Q: What does DFT-PBEsol give for a single Rh adatom at an Mg-substituted A-type step of Rh(111), with every second edge atom replaced by Mg (remark: the same calculation in r2SCAN+rVV10 missed its lab check on metal adatoms; the adatom is metastable, as it's lower once it enters or rearranges the surface; the added element's arrangement is assumed)?
A: The adsorption energy at the step's foot, from the free atom (negative if bound) is -6.181 eV.

Q: What does r2SCAN+rVV10 give for a lone Rh adatom at a square-microfaceted A step on Cu(111) (remark: this method missed its lab check on metal adatoms; the adatom is metastable, as it's lower once it enters or rearranges the surface)?
A: The adsorption energy at the step's foot, from the free atom (negative if bound) is -4.743 eV.

Task: estimate the RPBE result for a single Rh adatom at a densely packed step edge of Ir(100) (remark: the same calculation in r2SCAN+rVV10 missed its lab check on metal adatoms).
Answer: adsorption energy at the step's foot, from the free atom (negative if bound) -5.200 eV

Task: estimate the DFT-PBEsol result for one adsorbed Ru atom at an A-type step (square, {100}-like step face) on Ru(0001) (remark: the same calculation in r2SCAN+rVV10 missed its lab check on metal adatoms).
Answer: adsorption energy at the step's foot, from the free atom (negative if bound) -7.396 eV